Calculated properties

Compound & Symmetry & Method & Result \\
\hline
Zr3RhPt2In2Al & Amm2 & r2SCAN & elastic constant C$_{44}$ 69.1 GPa; elastic constant C$_{55}$ 81.6 GPa; elastic constant C$_{66}$ 78.3 GPa \\
AlVSbO$_6$ & P4$_2$nm, No. 102 & r2SCAN+U shifted to the HSE06 gap & n$_{⊥c}$ (λ = 589 nm) 2.13; refractive index n$_c$ at 589 nm 2.25 \\
KZnSF & P6$_3$mc, No. 186 & r2SCAN & effective hole mass parallel to the ab plane 0.61 m_e \\
Hf$_2$MoCo & P4/mmm, No. 123 & r2SCAN & magnetization M 0.00 μB per atom \\
LaCuSi & P6$_3$/mmc, No. 194 & r2SCAN & 3p orbital population per Si atom (occupied states) 3.3; occupied Si 3p band centre relative to E$_F$ -2.12 eV \\
Ta$_3$PdAg & I4mm, No. 107 & r2SCAN & B$_0$ 192 GPa \\
RbPb3Br7 & C2/m & r2SCAN+rVV10 & average QTAIM atomic volume of Rb 30.9 Å³; average QTAIM atomic volume of Pb 25.1 Å³; average QTAIM atomic volume of Br 37.7 Å³ \\
Ca2PBr & R-3m & r2SCAN+rVV10 & distance to the convex hull 0.0 meV/atom; cohesive energy (E$_{coh}$) 4.17 eV per atom; calculated density 2.98 g/cc \\
KTl$_2$TiCl$_6$ & P$\bar{1}$, No. 2 & r2SCAN+U+rVV10 & m$_e$* 5.00 m_e \\
Pd3Ag & I4/mmm & r2SCAN & 4d orbital population per Pd atom (occupied states) 9.4; occupied Pd 4d band centre relative to E$_F$ -2.23 eV; 4d orbital population per Ag atom (occupied states) 9.8; occupied Ag 4d band centre relative to E$_F$ -4.15 eV \\
RaLaBr5 & C2/c & r2SCAN+rVV10 shifted to the HSE06 gap & n$_∞$ 1.95; high-frequency dielectric constant ε$_∞$ 3.82; index of refraction n for 589 nm light 2.00; Δn (long-wavelength limit) 0.043; refractive-index anisotropy at 589 nm 0.047; Abbe coefficient 29 \\
CaAu$_2$Ga & R$\bar{3}$m, No. 166 & r2SCAN & 5d orbital population per Au atom (occupied states) 9.7; occupied Au 5d band centre relative to E$_F$ -4.91 eV; 4s orbital population per Ga atom (occupied states) 1.5; occupied Ga 4s band centre relative to E$_F$ -6.56 eV; 4p orbital population per Ga atom (occupied states) 2.7; occupied Ga 4p band centre relative to E$_F$ -3.24 eV \\